Relaxed structures from a DFT study of interstitial Al at the 90° Shockley partial in Si (Fd-3m)

They can include metastable forms and reference structures, such as a clean host or a free molecule. Learned potentials proposed many of the starting structures, and made any amorphous part.

The defect in the dipole's cell (AlSi576, charge -1), relaxed in r2SCAN:
577
Lattice="18.8433 -18.9121 -0.0004 21.0148 18.9121 -0.0003 0 0 15.3992" pbc="T T T"
Si 16.463 -12.987 0.041
Si 23.088 -12.991 0.046
Si 18.676 -12.202 0.037
Si 25.26 -12.155 0.04
Si 11.949 -9.825 0.03
Si 18.637 -9.843 -0.001
Si 7.477 -6.656 0.05
Si 9.707 -5.787 0.046
Si 30.767 3.452 0.038
Si 30.762 5.863 0.011
Si 32.983 6.704 0.038
Si 26.261 9.052 0.001
Si 21.791 9.849 0
Si 28.498 9.858 0.031
Si 15.168 12.179 0.032
Si 21.757 12.209 0.035
Si 17.348 12.997 0.031
Si 23.973 12.996 0.045
Si 21.014 -16.151 0.096
Si 16.568 -15.347 0.078
Si 9.696 -3.371 0.067
Si 31.783 -2.841 0.085
Si 5.071 -2.749 0.105
Si 35.376 2.762 0.084
Si 8.65 2.899 0.13
Si 4.346 3.569 0.1
Si 17.258 15.346 0.071
Si 23.875 15.356 0.085
Si 19.432 16.162 0.084
Si 31.591 -0.515 0.219
Si 37.986 -0.388 0.161
Si 2.493 0.404 0.182
Si 35.742 0.408 0.191
Si 4.747 -0.392 0.256
Si 9.093 0.621 0.532
Al 30.064 0.986 1.347
Si 11.36 0.631 1.429
Si 28.52 -0.743 1.735
Si 15.737 -0.394 1.698
Si 26.369 -3.646 1.846
Si 13.146 -3.472 1.827
Si 19.887 -3.545 1.84
Si 28.586 -3.02 1.85
Si 15.444 -2.739 1.825
Si 22.117 -2.741 1.837
Si 22.369 -0.389 1.781
Si 17.995 0.396 1.766
Si 24.611 0.401 1.756
Si 18.286 2.745 1.824
Si 24.969 2.74 1.845
Si 11.778 2.913 1.788
Si 20.523 3.547 1.84
Si 27.269 3.485 1.85
Si 13.993 3.6 1.808
Si 14.056 5.939 1.848
Si 21.934 -9.86 1.923
Si 15.299 -9.833 1.927
Si 28.521 -9.792 1.873
Si 17.527 -9.052 1.919
Si 24.126 -9.06 1.916
Si 30.735 -6.776 1.87
Si 17.555 -6.691 1.88
Si 24.127 -6.726 1.882
Si 26.324 -5.967 1.867
Si 13.084 -5.851 1.88
Si 19.783 -5.903 1.876
Si 20.636 5.907 1.874
Si 27.351 5.858 1.885
Si 29.614 6.629 1.946
Si 16.262 6.708 1.87
Si 22.871 6.695 1.884
Si 9.689 6.804 1.866
Si 16.282 9.053 1.908
Si 22.903 9.059 1.92
Si 11.904 9.818 1.87
Si 25.135 9.843 1.93
Si 18.481 9.854 1.917
Si 17.7 -16.145 2.013
Si 19.896 -15.354 2.013
Si 13.104 -13.001 1.968
Si 19.785 -13 1.969
Si 15.326 -12.202 1.96
Si 21.981 -12.209 1.965
Si 10.818 -9.021 1.955
Si 10.828 -6.619 1.959
Si 32.909 -5.954 1.955
Si 6.321 -5.887 1.98
Si 32.851 -3.615 2.006
Si 6.248 -3.515 2.017
Si 35.007 -2.781 2.006
Si 8.468 -2.648 2.029
Si 31.951 2.681 2.021
Si 5.444 2.769 2.035
Si 34.205 3.537 1.996
Si 7.571 3.663 2.042
Si 7.511 5.995 1.972
Si 29.616 9.031 1.954
Si 18.444 12.208 1.955
Si 25.11 12.215 1.965
Si 20.643 13.002 1.965
Si 20.54 15.358 2.006
Si 22.737 16.15 2.018
Si 1.425 -0.4 2.101
Si 34.693 -0.436 2.132
Si 39.035 0.409 2.091
Si 5.812 0.422 2.205
Si 32.438 0.311 2.299
Si 8.091 -0.31 2.391
Si 12.374 -0.302 3.423
Si 27.714 0.322 3.618
Si 14.665 0.408 3.598
Si 12.024 -2.644 3.743
Si 19.06 -0.4 3.702
Si 25.521 -0.416 3.735
Si 21.306 0.407 3.716
Si 28.374 2.627 3.747
Si 14.999 2.752 3.725
Si 10.777 3.762 3.738
Si 18.632 -9.848 3.85
Si 25.221 -9.83 3.846
Si 20.844 -9.059 3.844
Si 27.418 -9.055 3.804
Si 14.169 -9.046 3.847
Si 14.196 -6.667 3.809
Si 20.864 -6.703 3.808
Si 27.411 -6.738 3.791
Si 29.636 -6.073 3.795
Si 16.447 -5.901 3.8
Si 23.072 -5.906 3.804
Si 29.647 -3.775 3.786
Si 23.16 -3.554 3.772
Si 16.544 -3.539 3.758
Si 18.801 -2.753 3.761
Si 25.368 -2.768 3.761
Si 21.605 2.756 3.764
Si 17.221 3.541 3.752
Si 23.868 3.543 3.772
Si 17.327 5.899 3.79
Si 23.978 5.906 3.806
Si 10.783 6.067 3.778
Si 13.002 6.746 3.777
Si 19.543 6.698 3.802
Si 26.234 6.672 3.815
Si 13.003 9.066 3.797
Si 19.574 9.057 3.838
Si 15.197 9.848 3.834
Si 21.79 9.848 3.849
Si 21.013 -16.154 3.946
Si 16.558 -15.353 3.93
Si 16.457 -12.992 3.891
Si 23.085 -12.995 3.896
Si 18.67 -12.207 3.888
Si 25.257 -12.162 3.892
Si 11.934 -9.849 3.875
Si 7.478 -6.657 3.898
Si 9.707 -5.787 3.895
Si 9.698 -3.372 3.917
Si 31.755 -2.846 3.936
Si 35.364 2.753 3.934
Si 30.705 3.383 3.908
Si 30.726 5.796 3.892
Si 32.953 6.666 3.888
Si 26.261 9.052 3.852
Si 28.499 9.856 3.877
Si 15.162 12.185 3.874
Si 21.757 12.208 3.885
Si 17.343 12.999 3.887
Si 23.973 12.995 3.895
Si 17.248 15.349 3.934
Si 23.876 15.356 3.936
Si 19.424 16.16 3.938
Si 5.071 -2.749 3.954
Si 37.959 -0.393 4.018
Si 2.492 0.401 4.034
Si 8.652 2.9 3.979
Si 4.345 3.566 3.95
Si 4.748 -0.393 4.106
Si 35.7 0.397 4.06
Si 31.256 -0.56 4.249
Si 9.097 0.622 4.38
Si 28.996 -0.603 5.295
Si 11.362 0.632 5.277
Si 15.734 -0.395 5.551
Si 17.992 0.396 5.622
Si 11.779 2.914 5.638
Si 28.521 -9.798 5.725
Si 30.736 -6.795 5.726
Si 17.548 -6.697 5.732
Si 24.154 -6.699 5.73
Si 13.082 -5.855 5.729
Si 19.777 -5.908 5.729
Si 26.359 -5.929 5.712
Si 26.413 -3.592 5.681
Si 13.145 -3.474 5.677
Si 19.877 -3.55 5.695
Si 28.626 -2.891 5.661
Si 15.443 -2.741 5.676
Si 22.105 -2.746 5.695
Si 22.317 -0.393 5.67
Si 24.537 0.413 5.661
Si 18.283 2.745 5.676
Si 24.951 2.746 5.701
Si 20.521 3.548 5.692
Si 27.26 3.476 5.686
Si 13.993 3.601 5.658
Si 14.056 5.94 5.698
Si 20.635 5.907 5.724
Si 27.337 5.858 5.74
Si 16.261 6.71 5.718
Si 22.87 6.696 5.735
Si 9.689 6.799 5.717
Si 11.906 9.804 5.726
Si 13.091 -13.021 5.817
Si 19.789 -12.995 5.818
Si 15.317 -12.213 5.81
Si 21.986 -12.201 5.815
Si 15.29 -9.842 5.776
Si 21.944 -9.847 5.773
Si 17.52 -9.059 5.769
Si 10.815 -9.028 5.802
Si 24.139 -9.041 5.766
Si 10.827 -6.623 5.808
Si 32.906 -5.96 5.801
Si 6.322 -5.888 5.828
Si 34.177 3.517 5.843
Si 7.512 5.992 5.822
Si 29.595 6.627 5.802
Si 29.609 9.03 5.804
Si 16.281 9.055 5.754
Si 22.902 9.06 5.77
Si 25.135 9.843 5.781
Si 18.481 9.853 5.767
Si 18.443 12.206 5.806
Si 25.111 12.214 5.814
Si 20.642 13 5.815
Si 17.702 -16.143 5.861
Si 19.898 -15.351 5.862
Si 32.839 -3.623 5.854
Si 6.25 -3.516 5.865
Si 34.981 -2.757 5.859
Si 8.469 -2.649 5.877
Si 1.422 -0.402 5.949
Si 39.029 0.409 5.936
Si 31.951 2.658 5.851
Si 5.446 2.768 5.884
Si 7.572 3.662 5.892
Si 20.539 15.357 5.855
Si 22.737 16.149 5.867
Si 34.598 -0.411 5.993
Si 32.296 0.308 6.144
Si 5.82 0.422 6.051
Si 8.096 -0.31 6.238
Si 12.37 -0.303 7.274
Si 28.022 0.31 7.312
Si 14.66 0.409 7.45
Si 25.722 -0.396 7.491
Si 27.421 -6.728 7.639
Si 29.639 -6.047 7.634
Si 29.641 -3.742 7.602
Si 16.54 -3.541 7.61
Si 23.189 -3.534 7.617
Si 18.797 -2.753 7.617
Si 25.409 -2.741 7.599
Si 12.022 -2.645 7.593
Si 19.043 -0.399 7.569
Si 21.283 0.411 7.595
Si 28.388 2.653 7.603
Si 14.997 2.752 7.576
Si 21.598 2.76 7.621
Si 17.22 3.542 7.603
Si 23.862 3.549 7.63
Si 10.777 3.761 7.589
Si 17.326 5.9 7.64
Si 10.783 6.066 7.63
Si 13.002 6.742 7.63
Si 16.458 -12.99 7.739
Si 23.089 -12.991 7.745
Si 18.673 -12.203 7.736
Si 25.26 -12.156 7.74
Si 11.929 -9.852 7.727
Si 18.637 -9.843 7.698
Si 25.227 -9.824 7.695
Si 14.167 -9.05 7.697
Si 20.851 -9.051 7.693
Si 27.423 -9.048 7.652
Si 7.476 -6.657 7.749
Si 14.193 -6.669 7.66
Si 20.877 -6.693 7.657
Si 16.445 -5.904 7.652
Si 23.091 -5.89 7.651
Si 9.706 -5.789 7.744
Si 30.725 3.375 7.75
Si 30.719 5.793 7.736
Si 23.971 5.91 7.662
Si 19.544 6.697 7.653
Si 26.229 6.672 7.67
Si 32.95 6.661 7.739
Si 13.004 9.062 7.652
Si 19.575 9.055 7.687
Si 26.258 9.052 7.704
Si 15.198 9.847 7.682
Si 21.791 9.846 7.699
Si 28.496 9.856 7.729
Si 15.163 12.183 7.721
Si 21.759 12.207 7.733
Si 17.341 13.005 7.732
Si 23.974 12.994 7.744
Si 21.019 -16.151 7.792
Si 16.559 -15.35 7.776
Si 9.696 -3.373 7.767
Si 31.771 -2.877 7.807
Si 5.073 -2.749 7.801
Si 35.36 2.757 7.78
Si 8.652 2.899 7.83
Si 4.349 3.569 7.798
Si 17.241 15.358 7.777
Si 23.878 15.354 7.782
Si 19.421 16.161 7.784
Si 4.757 -0.392 7.949
Si 37.947 -0.393 7.857
Si 2.508 0.406 7.87
Si 35.679 0.398 7.897
Si 31.318 -0.597 8.179
Si 9.094 0.621 8.232
Si 11.359 0.632 9.129
Si 29.066 -0.609 9.166
Si 15.724 -0.394 9.405
Si 26.43 -3.58 9.528
Si 13.142 -3.474 9.527
Si 19.893 -3.541 9.542
Si 28.647 -2.892 9.506
Si 15.439 -2.741 9.528
Si 22.129 -2.735 9.54
Si 22.407 -0.386 9.489
Si 17.977 0.399 9.48
Si 24.678 0.4 9.452
Si 18.28 2.747 9.529
Si 24.976 2.747 9.545
Si 11.778 2.913 9.488
Si 27.281 3.474 9.547
Si 13.992 3.6 9.51
Si 20.519 3.55 9.548
Si 15.295 -9.837 9.626
Si 21.95 -9.842 9.622
Si 28.522 -9.792 9.575
Si 17.526 -9.054 9.618
Si 24.145 -9.034 9.615
Si 30.736 -6.777 9.571
Si 17.556 -6.691 9.581
Si 24.163 -6.691 9.58
Si 13.081 -5.854 9.58
Si 19.788 -5.9 9.577
Si 26.368 -5.918 9.56
Si 14.056 5.939 9.551
Si 20.633 5.909 9.577
Si 27.344 5.856 9.59
Si 16.261 6.71 9.568
Si 22.869 6.697 9.592
Si 9.69 6.803 9.566
Si 16.281 9.055 9.603
Si 22.902 9.06 9.622
Si 11.905 9.818 9.573
Si 25.135 9.843 9.634
Si 18.481 9.853 9.614
Si 18.445 12.206 9.649
Si 17.71 -16.139 9.704
Si 19.904 -15.346 9.708
Si 13.097 -13.014 9.669
Si 19.795 -12.99 9.666
Si 15.324 -12.207 9.659
Si 21.991 -12.196 9.663
Si 10.815 -9.026 9.654
Si 10.825 -6.622 9.658
Si 32.917 -5.972 9.657
Si 6.319 -5.884 9.677
Si 32.858 -3.64 9.717
Si 6.248 -3.513 9.714
Si 34.993 -2.756 9.714
Si 8.468 -2.648 9.727
Si 31.966 2.661 9.707
Si 5.446 2.769 9.734
Si 34.189 3.526 9.696
Si 7.572 3.664 9.742
Si 7.512 5.995 9.672
Si 29.602 6.627 9.653
Si 29.611 9.033 9.654
Si 25.11 12.215 9.665
Si 20.644 13 9.661
Si 20.543 15.355 9.699
Si 22.74 16.15 9.711
Si 1.442 -0.399 9.78
Si 39.061 0.416 9.753
Si 34.638 -0.405 9.858
Si 5.815 0.423 9.902
Si 32.348 0.32 10.038
Si 8.092 -0.31 10.09
Si 12.365 -0.302 11.126
Si 28.081 0.3 11.207
Si 14.654 0.409 11.303
Si 25.423 -2.737 11.45
Si 12.021 -2.645 11.444
Si 19.07 -0.398 11.4
Si 25.768 -0.396 11.353
Si 21.326 0.405 11.413
Si 14.995 2.752 11.427
Si 10.776 3.762 11.439
Si 18.644 -9.837 11.548
Si 25.229 -9.82 11.545
Si 14.171 -9.045 11.547
Si 20.857 -9.045 11.542
Si 27.425 -9.04 11.502
Si 14.196 -6.665 11.509
Si 20.884 -6.687 11.506
Si 27.426 -6.718 11.49
Si 29.645 -6.034 11.487
Si 16.449 -5.9 11.5
Si 23.098 -5.883 11.501
Si 29.653 -3.727 11.459
Si 16.546 -3.538 11.458
Si 23.2 -3.528 11.467
Si 18.805 -2.75 11.462
Si 28.413 2.649 11.464
Si 21.613 2.756 11.467
Si 17.217 3.545 11.455
Si 23.88 3.538 11.48
Si 17.324 5.902 11.491
Si 23.979 5.902 11.511
Si 10.783 6.067 11.479
Si 13 6.749 11.479
Si 19.542 6.7 11.504
Si 26.238 6.664 11.525
Si 13.002 9.07 11.501
Si 19.574 9.057 11.537
Si 15.201 9.841 11.535
Si 21.79 9.849 11.55
Si 21.016 -16.15 11.642
Si 16.577 -15.338 11.623
Si 16.471 -12.98 11.587
Si 23.089 -12.989 11.595
Si 18.683 -12.196 11.585
Si 25.26 -12.154 11.59
Si 11.933 -9.844 11.578
Si 7.474 -6.652 11.595
Si 9.705 -5.787 11.595
Si 9.694 -3.372 11.617
Si 35.386 2.771 11.626
Si 30.746 3.39 11.603
Si 4.348 3.57 11.648
Si 30.728 5.804 11.588
Si 32.959 6.67 11.591
Si 26.26 9.049 11.554
Si 28.495 9.864 11.576
Si 15.171 12.174 11.576
Si 21.758 12.209 11.584
Si 17.35 12.997 11.58
Si 23.973 12.997 11.594
Si 17.257 15.347 11.622
Si 23.876 15.357 11.632
Si 19.434 16.159 11.629
Si 31.789 -2.871 11.659
Si 5.072 -2.748 11.652
Si 38.021 -0.387 11.679
Si 2.494 0.404 11.724
Si 35.799 0.425 11.696
Si 8.65 2.9 11.68
Si 4.748 -0.392 11.801
Si 31.382 -0.586 12.056
Si 9.091 0.622 12.083
Si 11.356 0.632 12.98
Si 29.121 -0.592 13.092
Si 15.736 -0.394 13.248
Si 22.399 -0.393 13.331
Si 17.995 0.398 13.315
Si 24.664 0.388 13.296
Si 11.777 2.913 13.338
Si 28.522 -9.791 13.424
Si 30.735 -6.768 13.427
Si 17.557 -6.688 13.429
Si 24.164 -6.688 13.431
Si 13.085 -5.85 13.43
Si 19.787 -5.9 13.425
Si 26.37 -5.911 13.412
Si 26.432 -3.57 13.387
Si 13.146 -3.471 13.376
Si 19.893 -3.542 13.39
Si 28.65 -2.873 13.362
Si 15.444 -2.739 13.375
Si 22.127 -2.741 13.388
Si 18.285 2.747 13.374
Si 24.987 2.73 13.399
Si 20.524 3.549 13.392
Si 27.296 3.457 13.406
Si 13.991 3.601 13.359
Si 14.055 5.94 13.398
Si 20.635 5.908 13.424
Si 27.359 5.851 13.445
Si 16.26 6.71 13.421
Si 22.871 6.696 13.437
Si 9.689 6.804 13.416
Si 11.903 9.824 13.425
Si 13.116 -12.993 13.518
Si 19.794 -12.991 13.517
Si 15.338 -12.195 13.507
Si 21.99 -12.195 13.513
Si 15.302 -9.828 13.476
Si 21.95 -9.841 13.472
Si 10.818 -9.02 13.506
Si 17.53 -9.049 13.467
Si 24.145 -9.032 13.465
Si 10.829 -6.618 13.507
Si 32.922 -5.973 13.507
Si 6.32 -5.887 13.529
Si 32.009 2.692 13.546
Si 34.217 3.552 13.545
Si 7.512 5.995 13.521
Si 29.604 6.653 13.493
Si 29.609 9.046 13.499
Si 16.282 9.054 13.457
Si 22.903 9.06 13.47
Si 25.135 9.844 13.481
Si 18.482 9.852 13.466
Si 18.447 12.204 13.502
Si 25.109 12.215 13.514
Si 20.644 13.002 13.514
Si 17.709 -16.139 13.558
Si 19.904 -15.347 13.56
Si 32.868 -3.644 13.568
Si 6.247 -3.515 13.566
Si 35.009 -2.764 13.551
Si 8.466 -2.648 13.578
Si 1.432 -0.398 13.644
Si 34.795 -0.399 13.624
Si 39.046 0.414 13.626
Si 5.443 2.769 13.584
Si 7.571 3.664 13.592
Si 20.544 15.358 13.552
Si 22.741 16.152 13.564
Si 5.81 0.422 13.754
Si 32.602 0.388 13.752
Si 8.088 -0.311 13.94
Si 12.371 -0.302 14.973
Si 27.977 0.27 15.056
Si 14.663 0.408 15.148
Si 19.068 -0.398 15.246
Si 25.701 -0.414 15.222
Si 27.422 -6.717 15.342
Si 29.641 -6.018 15.342
Si 16.454 -5.894 15.35
Si 29.65 -3.704 15.31
Si 16.549 -3.534 15.307
Si 23.184 -3.545 15.319
Si 25.401 -2.757 15.312
Si 18.806 -2.749 15.309
Si 12.023 -2.644 15.293
Si 21.317 0.407 15.254
Si 14.998 2.752 15.275
Si 21.612 2.756 15.312
Si 17.221 3.542 15.302
Si 23.877 3.539 15.32
Si 10.775 3.762 15.289
Si 17.327 5.9 15.34
Si 10.782 6.068 15.328
Si 13.001 6.747 15.327
Si 13.003 9.067 15.348
Si 25.227 -9.821 15.394
Si 20.849 -9.054 15.392
Si 14.182 -9.03 15.397
Si 27.424 -9.039 15.35
Si 14.204 -6.655 15.359
Si 20.873 -6.697 15.355
Si 23.082 -5.898 15.35
Si 28.444 2.65 15.358
Si 23.981 5.903 15.357
Si 19.543 6.698 15.353
Si 26.236 6.67 15.366
Si 19.575 9.057 15.388
Si 15.199 9.844 15.387
